First-principles data

Within r²SCAN, GaGe3Sc4Y5 (space group Cm, #8) is found to have an E_form of -0.66 eV/atom. PdSe (space group P42/m) was studied in r²SCAN+rVV10, where its E_form equals -0.38 eV/atom. BiIO2Pb (space group Cmcm, #63) was studied in r²SCAN, where its E_form equals -1.22 eV/atom. TiMo2C2 (space group C2/c) was studied in r²SCAN, where its E_form equals -0.41 eV/atom. Within r²SCAN, Ag4Sc3 (space group I4/mmm, #139) is found to have an E_form of -0.25 eV/atom. Within HSE06+D3, wurtz-stannite Cu2MgSe4Si is found to have an E_form of -0.65 eV/atom. Within HSE, Mg2O3Sr (space group Immm, #71) is found to have an E_form of -2.72 eV/atom. Within r²SCAN, Rh2SbSn (space group Pmc2_1, #26) is found to have an E_form of -0.55 eV/atom.